DFT results

At the harmonic transition-state theory on rev-vdW-DF2 level, CCHO(ads) → CCO(ads) + H(ads) on the Ru(10-15) surface (remark: this method missed its lab check on barriers) shows a decadic logarithm of the forward rate coefficient in s⁻¹ at 200 °C of 6.3, a decadic logarithm of the forward rate coefficient in s⁻¹ at 300 °C of 7.6, a decadic logarithm of the forward rate coefficient in s⁻¹ at 400 °C of 8.4 and a common logarithm of the rate constant of the back reaction in s⁻¹ per site, at 300 °C and unit coverages of 6.7.
According to harmonic transition-state theory on RPBE//rev-vdW-DF2, CH3O(ads) → HCHO(ads) + H(ads) on the Ir(111) surface has a decadic logarithm of the forward rate coefficient in s⁻¹ at 200 °C of 11.2, a decadic logarithm of the forward rate coefficient in s⁻¹ at 300 °C of 11.4, a decadic logarithm of the forward rate coefficient in s⁻¹ at 400 °C of 11.6 and a common logarithm of the rate constant of the back reaction in s⁻¹ per site, at 300 °C and unit coverages of 9.0.